| compound | symmetry | case | functional | remark | result |
|---|---|---|---|---|---|
| elementary step *RhF6 + *BH2 → *RhF5 + *BH2F on the Rh(111) surface | - | - | optB88-vdW//rev-vdW-DF2 | the same calculation in rev-vdW-DF2 missed its lab check; further bonds break past the saddle | activation barrier from the separately adsorbed reactants 0.34 eV |
| amorphous Si3N4 with surface densities of 4.3 NH2 and 4.3 NH per nm² | - | reaction RuCpEt(CO)2 → RuC9H10O2* (in which the surface's Si-N bond parts; RuCpEt(CO)2 = dicarbonyl(cyclopentadienyl)(ethyl)ruthenium) at a full inhibitor layer of acetylacetone (enol) (bound by Hacac + NH2* → C5H7O2* + NH3; 3.4 per nm²), less one molecule per cell,, 1.16 nm² cell | r2SCAN+rVV10 | one patch of a glass that a learned potential made; the slab has a lower form | Bader charge of the reacting Si atom at the transition state 3.08 e; Bader charge of the reacting N atom at the transition state -1.35 e; Bader charge of the reacting C atom at the transition state 0.99 e; Bader charge of the reacting O atom at the transition state -1.41 e |
| the gas-phase reaction VEt4 + H2O → VEt3(OH) + C2H6 | - | - | PBE0-D3(BJ) | not checked against measurements; the barrier from the reactants' complex may be much higher | activation enthalpy at 298 K (one step, from separated reactants) 28.2 kJ/mol; activation entropy at 298 K and 1 bar (one step, from separated reactants) -168 J/(mol K) |
| zincblende indium(III) arsenide | F-43m | boron interstitial, with the pure elements as reservoirs | r2SCAN+rVV10 with HSE06 band edges | a lower state may be missing; not checked against measurements | formation energy with Fermi level in mid gap 3.32 eV; most stable charge with Fermi level in mid gap 1 e |
| antipolar Pbca HfO2 (100) slab in vacuum (6 cation layers) | - | indexed on a 10.0 × 5.2 × 5.0 Å cell, 1×2 cell, bare | r2SCAN+rVV10 | not checked against measurements | surface stress along the cell's 5.04 Å edge (positive if tensile) -2.48 N/m; surface stress perpendicular to the cell's 5.04 Å edge (positive if tensile) 1.46 N/m; magnitude of the shear surface stress along the cell's 5.04 Å edge 0.00 N/m |
| OH on θ = 0.5 ML O (threefold hollows, 2×1) on Mo(110) | - | coverage 0.89 per nm², intact | rev-vdW-DF2 | - | shortest bond from adsorbate O to surface Mo 2.10 Å |
| unmodified Cu2O (111) surface | - | ordered monolayer of the phosphonic acid C18H39O3P (R-PO(OH)2 → RPO3H* + H*, R = octadecyl, H* on a surface anion), 4.84 molecules per nm², 3 per cell | rev-vdW-DF2 | a non-stoichiometric surface may be more stable; not every molecule is bonded to the surface; protons moved, so the layer isn't quite the equation's product; includes a rearrangement of the surface | number of gauche bonds in the tails 0 per cell; mean number of bonds to the surface 0.67 per molecule; mean bond length from the molecule's O to the surface's Cu 1.89 Å |
| unsupported 4-cation-layer Hf0.5Zr0.5O2 (101) slab cleaved from the tetragonal P42/nmc phase | - | indexed on a 3.6 × 3.6 × 5.2 Å cell, Hf and Zr in alternate planes, bare | r2SCAN+rVV10 | not checked against measurements | mean bond length of O bound to 3 cations (at the face with the higher vacuum level) 2.23 Å; mean Bader charge of O bound to 3 cations (at the face with the higher vacuum level) -1.34 e; mean bond length of O bound to 4 cations (at the face with the higher vacuum level) 2.20 Å; mean Bader charge of O bound to 4 cations (at the face with the higher vacuum level) -1.34 e |
| amorphous SiO2 surface model (OH coverage = 4.1 nm⁻²) | - | band of the Si-O stretch of OH bonded to Si (mixed with the motion of the slab's own bonds; bend of OH bonded to Si; one mode per cell) at the reacting site after the step O-H* + SiHCl3 → O-SiHCl2* + HCl, 1.5 nm² cell | r2SCAN+rVV10 | one small patch, and a learned potential made the glass; the product may have lower forms | mean length of the stretching bonds 1.626 Å; Cartesian force constant between the bond's two atoms (along the bond) 26.5 eV/Å² |
| gas-phase reaction BCl2(NC4H8) → BCl2 + NC4H8 | - | NC4H8: pyrrolidino | a collision-limit estimate on r2SCAN-D4//PBE0-D3(BJ) | not checked against measurements | log10 of an upper bound on the high-pressure rate constant in s⁻¹ (200 °C) -33.5; log10 of an upper bound on the high-pressure rate constant in s⁻¹ (300 °C) -24.2; log10 of an upper bound on the high-pressure rate constant in s⁻¹ (400 °C) -17.7 |
| gaseous Mn(CO)3⁻ | - | triplet, anion of: tricarbonylmanganese | PBE0-D3(BJ)//ωB97X-D3(BJ) | the singlet is spin-contaminated, so the true gap may differ much; a ground state's spin is unsure | electronic energy of the singlet relative to the triplet 0.38 eV |
| O-precovered Ru(0001) (0.25 ML, hcp sites, 2×2) | - | surface Ru atom (bonded to H and 9 Ru, and to Si of the adsorbate; 1.2 Å below the adsorbate-free surface's top heavy atom) beside reacted SiH3(NMe2) (split into C2H7NSi (on Ru) and 2 × H (on Ru)), coverage 0.99 per nm² | r2SCAN+rVV10 | other products may be lower | bond length Ru-H 1.70 Å; shortest bond length Ru-Ru 2.61 Å; longest bond length Ru-Ru 2.78 Å; bond length Ru-Si (to the adsorbate) 2.33 Å |